DFT results

La2AsSe (space group P4/mmm); r2SCAN; Debye temperature from elastic constants 280.8 K
ScYO2 (space group R-3m); PBEsol; calculated density 4.518 g/cm3; ⟨d_NN⟩ 2.166 Å; a-axis lattice constant 3.341 Å; cell parameter along the c axis 18.92 Å; avg. NN distance at the Sc site (6 neighbors) 2.163 Å